1. pseudomorphic V overlayer on fcc Co(111): r2SCAN+rVV10 smaller principal misfit strain relative to its own bcc (110) plane (tensile positive) -16.7 %, upper principal value of the misfit strain tensor, reference own bcc (110) (tension positive) 2.0 %, equi-biaxial in-plane strain referenced to volume-matched fcc (111) (positive = tensile) -6.5 %
2. niobium film strained to the in-plane lattice constant of monolayer WS2: r2SCAN+rVV10 smaller principal misfit strain relative to its own bcc (110) plane (tensile positive) -3.8 %, upper principal value of the misfit strain tensor, reference own bcc (110) (tension positive) 17.9 %, equi-biaxial in-plane strain referenced to volume-matched fcc (111) (positive = tensile) 8.0 %
3. pseudomorphic silver on niobium (110): r2SCAN+rVV10 lower principal misfit strain (positive if stretched) (against its own fcc (111)) -6.7 %, higher principal misfit strain (positive if stretched) (against its own fcc (111)) 14.3 %, biaxial strain ε vs. bcc (110) at equal volume per atom (tensile > 0) 1.8 %
4. epitaxial Ta film lattice-matched in plane to bare W-terminated WC(0001): r2SCAN+rVV10 smaller principal misfit strain relative to its own bcc (110) plane (tensile positive) -11.8 %, upper principal value of the misfit strain tensor, reference own bcc (110) (tension positive) 8.1 %, equi-biaxial in-plane strain referenced to volume-matched fcc (111) (positive = tensile) -0.9 %
5. pseudomorphic tantalum on rhenium (0001): r2SCAN+rVV10 smaller principal misfit strain relative to its own bcc (110) plane (tensile positive) -16.5 %, upper principal value of the misfit strain tensor, reference own bcc (110) (tension positive) 2.3 %, equi-biaxial in-plane strain referenced to volume-matched fcc (111) (positive = tensile) -6.2 %
6. pseudomorphic tungsten on silver (111): r2SCAN+rVV10 smaller principal misfit strain relative to its own bcc (110) plane (tensile positive) -8.8 %, upper principal value of the misfit strain tensor, reference own bcc (110) (tension positive) 11.7 %, equi-biaxial in-plane strain referenced to volume-matched fcc (111) (positive = tensile) 2.4 %
7. pseudomorphic iridium on tantalum (110): r2SCAN+rVV10 lower principal misfit strain (positive if stretched) (against its own fcc (111)) -0.8 %, higher principal misfit strain (positive if stretched) (against its own fcc (111)) 21.5 %, biaxial strain ε vs. bcc (110) at equal volume per atom (tensile > 0) 8.3 %
8. pseudomorphic Ag on Ta(110): r2SCAN+rVV10 lower principal misfit strain (positive if stretched) (against its own fcc (111)) -6.7 %, higher principal misfit strain (positive if stretched) (against its own fcc (111)) 14.3 %, biaxial strain ε vs. bcc (110) at equal volume per atom (tensile > 0) 1.8 %